Computed values

r²SCAN gives Pt-site Ni at the (111) ISF in cubic platinum (space group Fm3̄m, #225) (remark: this method missed its lab check) a Δγ per 1% of sites (dilute random solution estimate) of -3.1 mJ/m².
r²SCAN predicts that Ag on Hf's site at the I2 stacking fault on (0001) in Hf (space group P63/mmc) (remark: this method missed its lab check) has a Δγ per 1% of sites (dilute random solution estimate) of -18.0 mJ/m².